Relaxed structures from a DFT study of these cases:
- a 2-atom Mg cluster on bare RuO2(110)
- a single Mg adatom on bare RuO2(110)
- a 3-atom Mg cluster on bare RuO2(110)
- a 4-atom Mg cluster on bare RuO2(110)
- a 5-atom Mg cluster on bare RuO2(110)
- a 6-atom Mg cluster on bare RuO2(110)

They can include metastable forms and reference structures, such as a clean host or a free molecule. Learned potentials proposed many of the starting structures, and made any amorphous part.

A slab (MgO72Ru36, net moment 3.5 μB), relaxed in PBEsol with the first 36 atoms held:
109
Lattice="11.253 0 0 -4.1649 10.4539 0 0 0 27.3" pbc="T T F"
O 0 0 2
O 8.684 1.742 2
O 6.114 3.484 2
O 3.544 5.227 2
O 0.975 6.969 2
O -1.595 8.711 2
O 2.367 0.725 3.229
Ru 4.342 0.871 3.229
Ru 9.968 0.871 3.229
O 6.316 1.017 3.229
O -0.202 2.467 3.229
Ru 1.772 2.613 3.229
Ru 7.399 2.613 3.229
O 3.747 2.759 3.229
O 8.481 4.21 3.229
Ru -0.797 4.356 3.229
Ru 4.829 4.356 3.229
O 1.177 4.502 3.229
O 5.912 5.952 3.229
Ru 2.259 6.098 3.229
Ru 7.886 6.098 3.229
O -1.393 6.244 3.229
O 3.342 7.694 3.229
Ru -0.31 7.84 3.229
Ru 5.316 7.84 3.229
O 7.291 7.986 3.229
O 0.772 9.437 3.229
Ru -2.88 9.582 3.229
Ru 2.747 9.582 3.229
O 4.721 9.728 3.229
O 0 0 4.457
O 8.684 1.742 4.457
O 6.114 3.484 4.457
O 3.544 5.227 4.457
O 0.975 6.969 4.457
O -1.595 8.711 4.457
O 4.338 0.868 5.112
O 1.771 2.609 5.112
O -0.798 4.351 5.109
O 7.886 6.095 5.108
O 5.314 7.839 5.108
O 2.742 9.58 5.109
Ru 3.054 1.737 6.322
Ru 0.488 3.48 6.322
Ru -2.081 5.223 6.314
Ru 6.597 6.963 6.315
Ru 4.028 8.711 6.314
Ru 1.458 10.452 6.322
O 1.966 0.132 6.383
O 6.714 1.601 6.369
Ru 8.679 1.74 6.405
O -0.604 1.874 6.389
O 4.142 3.341 6.371
Ru 6.112 3.476 6.384
O 8.083 3.618 6.369
O 1.573 5.087 6.369
Ru 3.537 5.222 6.384
O 5.509 5.358 6.372
O -0.993 6.827 6.378
Ru 0.975 6.964 6.405
O 2.94 7.105 6.37
O 7.686 8.569 6.37
Ru -1.599 8.706 6.4
O 0.369 8.843 6.389
O 5.115 10.316 6.378
Ru 7.085 10.448 6.4
O 4.352 0.88 7.544
O 1.778 2.627 7.544
O -0.798 4.353 7.534
O 7.882 6.092 7.528
O 5.313 7.834 7.528
O 2.745 9.581 7.534
O 8.66 1.73 8.347
O 6.121 3.451 8.3
O 3.51 5.221 8.301
O 0.972 6.943 8.347
O -1.606 8.692 8.325
O 7.074 10.437 8.325
Ru 4.319 0.829 9.412
Ru 1.741 2.576 9.412
Ru -0.818 4.335 9.401
Ru 7.89 6.087 9.396
Ru 5.305 7.84 9.396
Ru 2.735 9.556 9.401
O -0.204 2.47 9.52
Ru 4.875 4.423 9.468
O 5.936 5.987 9.472
O 0.776 9.435 9.52
O 2.366 0.722 9.575
Ru 9.962 0.848 9.611
O 6.279 0.965 9.581
Ru 7.369 2.591 9.622
O 8.466 4.214 9.569
O 1.142 4.448 9.582
Ru 2.25 6.062 9.622
O -1.414 6.203 9.569
O 3.352 7.682 9.568
Ru -0.329 7.825 9.611
O 7.263 7.946 9.556
Ru -2.896 9.559 9.632
O 4.691 9.693 9.569
O 3.722 2.723 9.836
O 8.666 1.72 10.676
O 0.96 6.944 10.676
O -1.605 8.699 10.73
O 7.081 10.44 10.73
O 6.037 3.473 10.85
O 3.563 5.151 10.849
Mg 4.258 3.513 11.63

A slab (MgO72Ru36, net moment 5.6 μB), relaxed in PBEsol with the first 36 atoms held:
109
Lattice="11.253 0 0 -4.1649 10.4539 0 0 0 27.3" pbc="T T F"
O 0 0 2
O 8.684 1.742 2
O 6.114 3.484 2
O 3.544 5.227 2
O 0.975 6.969 2
O -1.595 8.711 2
O 2.367 0.725 3.229
Ru 4.342 0.871 3.229
Ru 9.968 0.871 3.229
O 6.316 1.017 3.229
O -0.202 2.467 3.229
Ru 1.772 2.613 3.229
Ru 7.399 2.613 3.229
O 3.747 2.759 3.229
O 8.481 4.21 3.229
Ru -0.797 4.356 3.229
Ru 4.829 4.356 3.229
O 1.177 4.502 3.229
O 5.912 5.952 3.229
Ru 2.259 6.098 3.229
Ru 7.886 6.098 3.229
O -1.393 6.244 3.229
O 3.342 7.694 3.229
Ru -0.31 7.84 3.229
Ru 5.316 7.84 3.229
O 7.291 7.986 3.229
O 0.772 9.437 3.229
Ru -2.88 9.582 3.229
Ru 2.747 9.582 3.229
O 4.721 9.728 3.229
O 0 0 4.457
O 8.684 1.742 4.457
O 6.114 3.484 4.457
O 3.544 5.227 4.457
O 0.975 6.969 4.457
O -1.595 8.711 4.457
O 4.338 0.868 5.111
O 1.771 2.609 5.111
O -0.797 4.352 5.109
O 7.886 6.094 5.108
O 5.313 7.839 5.108
O 2.743 9.581 5.109
Ru 3.054 1.737 6.321
Ru 0.487 3.48 6.322
Ru -2.081 5.223 6.314
Ru 6.597 6.963 6.313
Ru 4.028 8.711 6.314
Ru 1.458 10.452 6.322
O 1.966 0.133 6.382
O 6.714 1.602 6.368
Ru 8.679 1.74 6.408
O -0.604 1.873 6.389
O 4.141 3.341 6.37
Ru 6.112 3.476 6.386
O 8.082 3.617 6.368
O 1.573 5.087 6.368
Ru 3.537 5.222 6.386
O 5.509 5.358 6.372
O -0.993 6.828 6.377
Ru 0.974 6.964 6.408
O 2.939 7.104 6.368
O 7.686 8.569 6.369
Ru -1.6 8.707 6.401
O 0.368 8.843 6.389
O 5.116 10.316 6.377
Ru 7.086 10.448 6.401
O 4.351 0.88 7.542
O 1.777 2.625 7.542
O -0.798 4.353 7.533
O 7.881 6.093 7.526
O 5.313 7.833 7.526
O 2.744 9.581 7.533
O 8.659 1.731 8.348
O 6.123 3.45 8.3
O 3.51 5.222 8.301
O 0.973 6.943 8.348
O -1.607 8.694 8.327
O 7.077 10.435 8.327
Ru 4.321 0.826 9.411
Ru 1.739 2.577 9.411
Ru -0.821 4.334 9.401
Ru 7.888 6.088 9.396
Ru 5.306 7.839 9.396
Ru 2.735 9.553 9.401
O -0.206 2.47 9.515
Ru 4.877 4.427 9.467
O 5.936 5.988 9.465
O 0.776 9.434 9.515
O 2.367 0.725 9.577
Ru 9.96 0.85 9.609
O 6.28 0.962 9.574
Ru 7.366 2.591 9.622
O 8.465 4.215 9.563
O 1.139 4.447 9.575
Ru 2.251 6.059 9.622
O -1.414 6.203 9.567
O 3.352 7.681 9.564
Ru -0.327 7.825 9.609
O 7.264 7.946 9.555
Ru -2.895 9.56 9.637
O 4.691 9.693 9.567
O 3.725 2.727 9.807
O 8.662 1.719 10.673
O 0.961 6.94 10.673
O -1.605 8.7 10.727
O 7.082 10.44 10.727
O 6.032 3.471 10.848
O 3.562 5.146 10.848
Mg 4.247 3.496 11.618

A slab (MgO72Ru36, net moment 5.6 μB), relaxed in PBEsol with the first 36 atoms held:
109
Lattice="11.253 0 0 -4.1649 10.4539 0 0 0 27.3" pbc="T T F"
O 0 0 2
O 8.684 1.742 2
O 6.114 3.484 2
O 3.544 5.227 2
O 0.975 6.969 2
O -1.595 8.711 2
O 2.367 0.725 3.229
Ru 4.342 0.871 3.229
Ru 9.968 0.871 3.229
O 6.316 1.017 3.229
O -0.202 2.467 3.229
Ru 1.772 2.613 3.229
Ru 7.399 2.613 3.229
O 3.747 2.759 3.229
O 8.481 4.21 3.229
Ru -0.797 4.356 3.229
Ru 4.829 4.356 3.229
O 1.177 4.502 3.229
O 5.912 5.952 3.229
Ru 2.259 6.098 3.229
Ru 7.886 6.098 3.229
O -1.393 6.244 3.229
O 3.342 7.694 3.229
Ru -0.31 7.84 3.229
Ru 5.316 7.84 3.229
O 7.291 7.986 3.229
O 0.772 9.437 3.229
Ru -2.88 9.582 3.229
Ru 2.747 9.582 3.229
O 4.721 9.728 3.229
O 0 0 4.457
O 8.684 1.742 4.457
O 6.114 3.484 4.457
O 3.544 5.227 4.457
O 0.975 6.969 4.457
O -1.595 8.711 4.457
O 4.343 0.876 5.109
O 1.775 2.618 5.11
O -0.793 4.36 5.11
O 7.89 6.101 5.109
O 5.32 7.843 5.108
O 2.747 9.587 5.108
Ru 5.627 0.005 6.314
Ru 3.059 1.749 6.321
Ru 0.492 3.491 6.32
Ru -2.077 5.231 6.321
Ru 6.606 6.971 6.314
Ru 4.037 8.719 6.314
Ru 0.009 0.007 6.386
O 1.973 0.142 6.368
O 6.716 1.612 6.369
Ru 8.686 1.753 6.386
O -0.596 1.887 6.369
O 4.15 3.356 6.389
Ru 6.119 3.489 6.407
O 8.085 3.627 6.367
O 1.58 5.096 6.384
Ru 3.548 5.234 6.402
O 5.519 5.367 6.378
O -0.988 6.839 6.389
Ru 0.98 6.976 6.402
O 2.948 7.113 6.369
O 7.695 8.578 6.37
Ru -1.593 8.718 6.407
O 0.374 8.855 6.378
O 5.125 10.325 6.373
O 4.346 0.877 7.534
O 1.769 2.606 7.54
O -0.803 4.35 7.54
O 7.89 6.104 7.534
O 5.322 7.85 7.528
O 2.754 9.591 7.528
O 0.038 0.007 8.3
O 8.676 1.781 8.299
O 6.14 3.5 8.347
O 3.559 5.248 8.326
O 0.989 6.991 8.326
O -1.59 8.742 8.347
Ru 4.373 0.899 9.403
Ru 1.815 2.653 9.41
Ru -0.776 4.41 9.41
Ru 7.901 6.137 9.402
Ru 5.33 7.849 9.398
Ru 2.749 9.598 9.398
Ru 9.925 0.809 9.466
O 3.759 2.764 9.52
O -1.393 6.257 9.52
O 4.701 9.7 9.472
O 2.412 0.785 9.573
O 6.34 1.018 9.568
Ru 7.438 2.644 9.621
O 8.52 4.273 9.573
Ru 4.843 4.383 9.609
O 1.179 4.505 9.578
O 5.946 5.995 9.567
Ru 2.278 6.124 9.637
O 3.372 7.739 9.556
Ru -0.289 7.863 9.609
O 7.283 8.008 9.568
O 0.8 9.484 9.567
Ru -2.865 9.63 9.62
O -0.176 2.507 9.768
O 6.143 3.517 10.673
O 3.555 5.247 10.727
O 0.989 6.986 10.727
O -1.575 8.75 10.674
O -0.003 0.105 10.843
O 8.782 1.779 10.846
Mg -0.673 1.771 11.598

A slab (MgO72Ru36, net moment 9.1 μB), relaxed in r2SCAN+rVV10 with the first 36 atoms held:
109
Lattice="11.253 0 0 -4.1649 10.4539 0 0 0 27.3" pbc="T T F"
O 0 0 2
O 8.684 1.742 2
O 6.114 3.484 2
O 3.544 5.227 2
O 0.975 6.969 2
O -1.595 8.711 2
O 2.367 0.725 3.229
Ru 4.342 0.871 3.229
Ru 9.968 0.871 3.229
O 6.316 1.017 3.229
O -0.202 2.467 3.229
Ru 1.772 2.613 3.229
Ru 7.399 2.613 3.229
O 3.747 2.759 3.229
O 8.481 4.21 3.229
Ru -0.797 4.356 3.229
Ru 4.829 4.356 3.229
O 1.177 4.502 3.229
O 5.912 5.952 3.229
Ru 2.259 6.098 3.229
Ru 7.886 6.098 3.229
O -1.393 6.244 3.229
O 3.342 7.694 3.229
Ru -0.31 7.84 3.229
Ru 5.316 7.84 3.229
O 7.291 7.986 3.229
O 0.772 9.437 3.229
Ru -2.88 9.582 3.229
Ru 2.747 9.582 3.229
O 4.721 9.728 3.229
O 0 0 4.457
O 8.684 1.742 4.457
O 6.114 3.484 4.457
O 3.544 5.227 4.457
O 0.975 6.969 4.457
O -1.595 8.711 4.457
O 4.344 0.879 5.103
O 1.774 2.619 5.104
O -0.793 4.359 5.104
O 7.893 6.103 5.103
O 5.321 7.844 5.102
O 2.748 9.588 5.102
Ru 5.627 0.004 6.327
Ru 3.058 1.746 6.334
Ru 0.491 3.49 6.33
Ru -2.079 5.229 6.334
Ru 6.605 6.971 6.327
Ru 4.037 8.719 6.327
Ru 0.009 0.005 6.401
O 1.98 0.149 6.374
O 6.71 1.602 6.381
Ru 8.685 1.752 6.401
O -0.591 1.893 6.376
O 4.141 3.344 6.4
Ru 6.118 3.488 6.426
O 8.089 3.636 6.374
O 1.573 5.085 6.386
Ru 3.547 5.234 6.42
O 5.522 5.375 6.386
O -0.995 6.827 6.4
Ru 0.98 6.974 6.42
O 2.954 7.122 6.372
O 7.689 8.568 6.38
Ru -1.593 8.717 6.427
O 0.381 8.861 6.386
O 5.119 10.315 6.383
O 4.343 0.874 7.57
O 1.762 2.602 7.578
O -0.804 4.342 7.578
O 7.888 6.1 7.57
O 5.319 7.843 7.562
O 2.749 9.586 7.562
O 0.033 0.018 8.319
O 8.688 1.779 8.319
O 3.549 5.254 8.348
O 0.999 6.983 8.348
O 6.139 3.499 8.373
O -1.591 8.74 8.373
Ru 4.356 0.889 9.425
Ru 1.8 2.65 9.432
Ru -0.773 4.395 9.432
Ru 7.897 6.117 9.425
Ru 5.332 7.84 9.417
Ru 2.741 9.597 9.417
Ru 9.927 0.81 9.493
O 4.707 9.707 9.519
O 2.393 0.765 9.639
O 6.329 1.023 9.614
O 3.743 2.766 9.584
O 8.509 4.248 9.639
O 1.183 4.51 9.633
O 5.936 5.983 9.625
O -1.385 6.243 9.584
O 3.37 7.735 9.629
O 7.292 8 9.614
O 0.792 9.471 9.625
Ru 7.414 2.637 9.66
Ru 4.832 4.383 9.664
Ru 2.278 6.125 9.684
Ru -0.286 7.853 9.664
Ru -2.863 9.605 9.66
O -0.178 2.502 9.919
O 6.105 3.504 10.768
O 3.541 5.25 10.809
O 0.998 6.974 10.809
O -1.573 8.711 10.768
O -0.023 0.062 10.902
O 8.751 1.743 10.902
Mg 10.513 1.674 11.678

A slab (MgO72Ru36, net moment 7 μB), relaxed in RPBE with the first 36 atoms held:
109
Lattice="11.253 0 0 -4.1649 10.4539 0 0 0 27.3" pbc="T T F"
O 0 0 2
O 8.684 1.742 2
O 6.114 3.484 2
O 3.544 5.227 2
O 0.975 6.969 2
O -1.595 8.711 2
O 2.367 0.725 3.229
Ru 4.342 0.871 3.229
Ru 9.968 0.871 3.229
O 6.316 1.017 3.229
O -0.202 2.467 3.229
Ru 1.772 2.613 3.229
Ru 7.399 2.613 3.229
O 3.747 2.759 3.229
O 8.481 4.21 3.229
Ru -0.797 4.356 3.229
Ru 4.829 4.356 3.229
O 1.177 4.502 3.229
O 5.912 5.952 3.229
Ru 2.259 6.098 3.229
Ru 7.886 6.098 3.229
O -1.393 6.244 3.229
O 3.342 7.694 3.229
Ru -0.31 7.84 3.229
Ru 5.316 7.84 3.229
O 7.291 7.986 3.229
O 0.772 9.437 3.229
Ru -2.88 9.582 3.229
Ru 2.747 9.582 3.229
O 4.721 9.728 3.229
O 0 0 4.457
O 8.684 1.742 4.457
O 6.114 3.484 4.457
O 3.544 5.227 4.457
O 0.975 6.969 4.457
O -1.595 8.711 4.457
O 4.343 0.877 5.147
O 1.775 2.619 5.148
O -0.793 4.36 5.148
O 7.891 6.102 5.147
O 5.32 7.842 5.146
O 2.747 9.587 5.146
Ru 5.624 0.002 6.39
O 1.975 0.144 6.432
O 6.715 1.606 6.442
Ru 3.058 1.748 6.399
O -0.594 1.89 6.425
Ru 0.491 3.489 6.394
O 8.087 3.63 6.432
Ru -2.077 5.23 6.399
O 5.519 5.367 6.448
Ru 6.605 6.968 6.39
O 2.95 7.116 6.436
O 7.69 8.574 6.443
Ru 4.036 8.718 6.39
O 0.374 8.855 6.448
O 5.122 10.32 6.441
Ru 0.007 0.006 6.454
Ru 8.686 1.751 6.453
O 4.148 3.352 6.467
Ru 6.12 3.487 6.487
O 1.577 5.091 6.453
Ru 3.547 5.234 6.481
O -0.99 6.836 6.467
Ru 0.98 6.974 6.481
Ru -1.595 8.718 6.487
O 5.318 7.843 7.65
O 2.749 9.586 7.65
O 4.339 0.871 7.655
O 1.761 2.598 7.668
O -0.808 4.34 7.668
O 7.887 6.095 7.655
O 0.03 0.032 8.413
O 8.702 1.783 8.411
O 3.556 5.256 8.448
O 0.998 6.99 8.448
O 6.151 3.496 8.474
O -1.598 8.75 8.474
Ru 5.334 7.847 9.548
Ru 2.747 9.601 9.548
Ru 9.933 0.822 9.641
Ru 4.356 0.894 9.553
Ru 1.791 2.658 9.564
Ru -0.762 4.389 9.564
Ru 7.903 6.119 9.553
O 4.708 9.71 9.612
O 6.327 1.014 9.731
O 3.741 2.766 9.663
O 5.94 5.982 9.744
O -1.384 6.241 9.663
O 7.285 7.995 9.73
O 0.79 9.474 9.745
O 2.392 0.783 9.771
Ru 7.44 2.624 9.811
O 8.527 4.254 9.772
Ru 4.837 4.377 9.769
O 1.186 4.514 9.75
Ru 2.282 6.13 9.841
O 3.376 7.745 9.761
Ru -0.292 7.856 9.77
Ru -2.884 9.624 9.809
O -0.176 2.506 10.137
O 6.13 3.483 10.88
O -1.601 8.724 10.88
O 3.545 5.241 10.954
O 0.988 6.974 10.955
O 11.203 0.025 11.107
O 8.725 1.706 11.111
Mg 10.508 1.665 11.909

A slab (Mg2O72Ru36, net moment 2.3 μB), relaxed in PBEsol with the first 36 atoms held:
110
Lattice="11.253 0 0 -4.1649 10.4539 0 0 0 27.3" pbc="T T F"
O 0 0 2
O 8.684 1.742 2
O 6.114 3.484 2
O 3.544 5.227 2
O 0.975 6.969 2
O -1.595 8.711 2
O 2.367 0.725 3.229
Ru 4.342 0.871 3.229
Ru 9.968 0.871 3.229
O 6.316 1.017 3.229
O -0.202 2.467 3.229
Ru 1.772 2.613 3.229
Ru 7.399 2.613 3.229
O 3.747 2.759 3.229
O 8.481 4.21 3.229
Ru -0.797 4.356 3.229
Ru 4.829 4.356 3.229
O 1.177 4.502 3.229
O 5.912 5.952 3.229
Ru 2.259 6.098 3.229
Ru 7.886 6.098 3.229
O -1.393 6.244 3.229
O 3.342 7.694 3.229
Ru -0.31 7.84 3.229
Ru 5.316 7.84 3.229
O 7.291 7.986 3.229
O 0.772 9.437 3.229
Ru -2.88 9.582 3.229
Ru 2.747 9.582 3.229
O 4.721 9.728 3.229
O 0 0 4.457
O 8.684 1.742 4.457
O 6.114 3.484 4.457
O 3.544 5.227 4.457
O 0.975 6.969 4.457
O -1.595 8.711 4.457
O 4.345 0.869 5.111
O 1.769 2.616 5.111
O -0.798 4.357 5.111
O 7.889 6.096 5.112
O 5.314 7.842 5.111
O 2.748 9.582 5.111
Ru 5.627 0 6.327
Ru 3.057 1.742 6.316
Ru 0.488 3.484 6.327
Ru -2.08 5.226 6.32
Ru 6.601 6.969 6.322
Ru 4.03 8.713 6.32
Ru 11.249 0.003 6.384
O 1.968 0.136 6.373
O 6.717 1.604 6.379
Ru 8.684 1.742 6.413
O -0.602 1.881 6.379
O 4.146 3.349 6.373
Ru 6.119 3.482 6.384
O 8.089 3.62 6.373
O 1.574 5.09 6.379
Ru 3.54 5.23 6.384
O 5.513 5.364 6.369
O -0.99 6.827 6.373
Ru 0.975 6.969 6.413
O 2.939 7.111 6.373
O 7.689 8.574 6.369
Ru -1.591 8.708 6.384
O 0.375 8.848 6.379
O 5.114 10.319 6.373
O 4.345 0.869 7.53
O 1.77 2.615 7.53
O 7.883 6.1 7.54
O 5.319 7.838 7.54
O -0.801 4.358 7.55
O 2.75 9.581 7.55
O 11.206 0.014 8.301
O 6.161 3.47 8.301
O 3.514 5.265 8.301
O -1.564 8.673 8.301
O 8.684 1.742 8.369
O 0.975 6.968 8.369
O 2.363 0.719 9.433
Ru 4.371 0.852 9.43
Ru 1.744 2.633 9.43
O 3.751 2.766 9.432
Ru -0.83 4.378 9.424
Ru 7.894 6.093 9.408
Ru 5.309 7.845 9.408
Ru 2.779 9.56 9.424
Ru 4.859 4.4 9.478
O 5.932 5.982 9.529
O 7.27 7.956 9.529
Ru -2.91 9.538 9.478
Ru 10.002 0.887 9.634
O 6.311 0.966 9.576
O -0.197 2.518 9.576
Ru 7.366 2.597 9.634
O 8.46 4.229 9.618
O 1.132 4.478 9.576
Ru 2.256 6.061 9.634
O -1.419 6.256 9.618
O 3.368 7.682 9.618
Ru -0.307 7.877 9.634
O 0.818 9.461 9.577
O 4.743 9.709 9.618
O 8.684 1.742 10.678
O 0.975 6.969 10.678
O 0.185 0.11 10.816
O 5.93 3.375 10.815
O 3.511 5.015 10.815
O -1.561 8.923 10.815
Mg 2.122 0.362 11.485
Mg 3.993 3.122 11.486

A slab (Mg2O72Ru36, net moment 3.6 μB), relaxed in PBEsol with the first 36 atoms held:
110
Lattice="11.253 0 0 -4.1649 10.4539 0 0 0 27.3" pbc="T T F"
O 0 0 2
O 8.684 1.742 2
O 6.114 3.484 2
O 3.544 5.227 2
O 0.975 6.969 2
O -1.595 8.711 2
O 2.367 0.725 3.229
Ru 4.342 0.871 3.229
Ru 9.968 0.871 3.229
O 6.316 1.017 3.229
O -0.202 2.467 3.229
Ru 1.772 2.613 3.229
Ru 7.399 2.613 3.229
O 3.747 2.759 3.229
O 8.481 4.21 3.229
Ru -0.797 4.356 3.229
Ru 4.829 4.356 3.229
O 1.177 4.502 3.229
O 5.912 5.952 3.229
Ru 2.259 6.098 3.229
Ru 7.886 6.098 3.229
O -1.393 6.244 3.229
O 3.342 7.694 3.229
Ru -0.31 7.84 3.229
Ru 5.316 7.84 3.229
O 7.291 7.986 3.229
O 0.772 9.437 3.229
Ru -2.88 9.582 3.229
Ru 2.747 9.582 3.229
O 4.721 9.728 3.229
O 0 0 4.457
O 8.684 1.742 4.457
O 6.114 3.484 4.457
O 3.544 5.227 4.457
O 0.975 6.969 4.457
O -1.595 8.711 4.457
O 4.341 0.872 5.112
O 1.775 2.611 5.111
O -0.8 4.357 5.111
O 7.887 6.097 5.112
O 5.319 7.838 5.111
O 2.744 9.584 5.111
Ru 5.627 -0.001 6.326
Ru 3.059 1.741 6.319
Ru 0.487 3.484 6.321
Ru 9.169 5.228 6.319
Ru 6.6 6.969 6.325
Ru 4.031 8.711 6.316
O 1.975 0.134 6.371
O 6.714 1.605 6.379
Ru 8.679 1.745 6.387
O -0.601 1.879 6.369
O 4.15 3.342 6.371
Ru 6.114 3.484 6.415
O 8.078 3.626 6.372
O 1.576 5.089 6.369
Ru 3.549 5.223 6.386
O 5.514 5.363 6.378
O -1 6.834 6.372
Ru 0.97 6.971 6.387
O 2.942 7.105 6.371
O 7.691 8.573 6.378
Ru -1.595 8.711 6.415
O 0.372 8.849 6.379
O 5.12 10.317 6.371
Ru -4.16 10.45 6.386
O 4.339 0.873 7.548
O 1.77 2.615 7.539
O -0.795 4.354 7.539
O 7.888 6.096 7.548
O 5.319 7.838 7.53
O 2.744 9.584 7.531
O 8.652 1.778 8.301
O 3.576 5.189 8.299
O 0.929 6.984 8.301
O -4.119 10.437 8.299
O 6.113 3.484 8.369
O -1.596 8.711 8.369
Ru 4.311 0.891 9.423
Ru 1.778 2.608 9.409
Ru -0.804 4.359 9.409
Ru 7.915 6.077 9.423
O 3.337 7.687 9.435
Ru 5.344 7.82 9.429
Ru 2.718 9.601 9.43
O 4.726 9.735 9.434
Ru 10 0.915 9.48
O -0.182 2.497 9.527
O 1.157 4.471 9.527
Ru 2.229 6.051 9.48
O 2.348 0.746 9.614
O 6.271 0.993 9.572
Ru 7.398 2.576 9.634
O 3.72 2.769 9.614
O 8.507 4.2 9.612
Ru 4.827 4.393 9.636
O 5.955 5.975 9.572
O -1.374 6.222 9.612
Ru -0.277 7.853 9.634
O 7.285 7.936 9.572
O 0.777 9.486 9.572
Ru -2.916 9.57 9.636
O 6.113 3.484 10.67
O -1.596 8.711 10.67
O 8.649 1.535 10.816
O 3.579 5.434 10.82
O 1.154 7.076 10.816
O 6.908 10.344 10.82
Mg 3.095 7.335 11.485
Mg 4.963 10.089 11.485

A slab (Mg2O72Ru36, net moment 3.6 μB), relaxed in PBEsol with the first 36 atoms held:
110
Lattice="11.253 0 0 -4.1649 10.4539 0 0 0 27.3" pbc="T T F"
O 0 0 2
O 8.684 1.742 2
O 6.114 3.484 2
O 3.544 5.227 2
O 0.975 6.969 2
O -1.595 8.711 2
O 2.367 0.725 3.229
Ru 4.342 0.871 3.229
Ru 9.968 0.871 3.229
O 6.316 1.017 3.229
O -0.202 2.467 3.229
Ru 1.772 2.613 3.229
Ru 7.399 2.613 3.229
O 3.747 2.759 3.229
O 8.481 4.21 3.229
Ru -0.797 4.356 3.229
Ru 4.829 4.356 3.229
O 1.177 4.502 3.229
O 5.912 5.952 3.229
Ru 2.259 6.098 3.229
Ru 7.886 6.098 3.229
O -1.393 6.244 3.229
O 3.342 7.694 3.229
Ru -0.31 7.84 3.229
Ru 5.316 7.84 3.229
O 7.291 7.986 3.229
O 0.772 9.437 3.229
Ru -2.88 9.582 3.229
Ru 2.747 9.582 3.229
O 4.721 9.728 3.229
O 0 0 4.457
O 8.684 1.742 4.457
O 6.114 3.484 4.457
O 3.544 5.227 4.457
O 0.975 6.969 4.457
O -1.595 8.711 4.457
O 4.339 0.873 5.11
O 1.772 2.614 5.112
O -0.794 4.353 5.111
O 7.883 6.1 5.111
O 5.317 7.84 5.111
O 2.749 9.581 5.11
Ru 5.626 0 6.316
Ru 3.058 1.741 6.326
Ru 0.489 3.483 6.319
Ru -2.082 5.227 6.321
Ru 6.599 6.97 6.319
Ru 4.031 8.712 6.325
Ru 0 0 6.416
O 1.967 0.137 6.38
O 6.716 1.606 6.373
Ru 8.688 1.739 6.386
O -0.595 1.876 6.372
O 4.144 3.348 6.381
Ru 6.11 3.488 6.387
O 8.083 3.622 6.367
O 1.581 5.085 6.371
Ru 3.544 5.226 6.416
O 5.508 5.368 6.372
O -0.994 6.831 6.369
Ru 0.979 6.966 6.386
O 2.945 7.105 6.38
O 7.684 8.577 6.372
Ru -1.599 8.714 6.387
O 0.373 8.848 6.372
O 5.121 10.316 6.38
O 4.339 0.873 7.531
O 1.769 2.614 7.548
O -0.8 4.356 7.538
O 7.888 6.096 7.538
O 5.319 7.838 7.547
O 2.749 9.581 7.53
O 8.731 1.728 8.299
O 6.083 3.523 8.301
O 1.006 6.93 8.299
O -1.643 8.726 8.301
O 0.001 0.002 8.37
O 3.545 5.229 8.37
Ru 4.313 0.891 9.431
O 6.321 1.024 9.435
Ru 1.742 2.634 9.423
Ru -0.792 4.352 9.408
Ru 7.88 6.102 9.408
Ru 5.346 7.82 9.422
O 0.768 9.43 9.436
Ru 2.776 9.563 9.427
Ru 7.431 2.659 9.479
O 8.501 4.239 9.527
O -1.413 6.215 9.529
Ru -0.341 7.792 9.478
O 2.372 0.776 9.57
Ru 9.933 0.859 9.636
O -0.22 2.489 9.613
O 3.702 2.737 9.569
Ru 4.829 4.32 9.634
O 1.15 4.511 9.612
O 5.938 5.944 9.612
Ru 2.257 6.136 9.637
O 3.387 7.718 9.569
O 7.309 7.965 9.609
Ru -2.846 9.596 9.635
O 4.717 9.679 9.567
O -0.001 0 10.669
O 3.544 5.228 10.668
O 8.503 1.635 10.82
O 6.082 3.28 10.816
O 1.008 7.176 10.82
O -1.417 8.818 10.816
Mg 6.558 1.381 11.484
Mg 0.522 9.083 11.481
